DFT (r2SCAN) predicts that NbRu2Pt (P4/mmm) has a density of states within about 0.2 eV of the Fermi energy of 0.729 states/eV per atom and a ⟨vF⟩ of 4.828 10⁵ m/s. WC gives PtCu3 (P4/nmm) ((001)-plane biaxial strain: +2.4%) a density of states within about 0.2 eV of the Fermi energy of 0.478 states/eV per atom. DFT (r2SCAN) gives Re8Ge (I4/mmm) a density of states within about 0.2 eV of the Fermi energy of 0.656 states/eV per atom. HSE06+D3(BJ) gives MgHg2ZnO4 (Pmm2) a density of states within about 0.2 eV of the Fermi energy of 0.051 states/eV per atom. HISS+SOC gives Fe2P-type Pt2Ge a density of states within about 0.2 eV of the Fermi energy of 0.173 states/eV per atom. DFT (PBEsol) predicts that Co3CuAl4 (P4/mmm) (+1.2% uniaxial strain along [100]) has a density of states within about 0.2 eV of the Fermi energy of 0.417 states/eV per atom, an E(ε) − E(0) of 1.072 meV/atom and a longitudinal stress in uniaxial tension (+) or compression (−) of 2.329 GPa. hybrid DFT (HSE06) predicts that HfIrAg (Cmcm) has a density of states within about 0.2 eV of the Fermi energy of 0.324 states/eV per atom. DFT (LDA) gives Ca2MgRh2 (Immm) a density of states within about 0.2 eV of the Fermi energy of 0.517 states/eV per atom. DFT (LDA) gives HfSnSe2Te2 (Cm) (on the lattice of HfTiSe2Te2) a density of states within about 0.2 eV of the Fermi energy of 0.257 states/eV per atom. WC predicts that TiNb2Ga3 (Cmmm) (lattice parameters set to TiV2Ga3 values) has a density of states within about 0.2 eV of the Fermi energy of 0.355 states/eV per atom. AM05 predicts that Ca2ReRh3 (R-3m) has a density of states within about 0.2 eV of the Fermi energy of 0.538 states/eV per atom. DFT (r2SCAN) predicts that SnSb (R3m) has a density of states within about 0.2 eV of the Fermi energy of 0.090 states/eV per atom.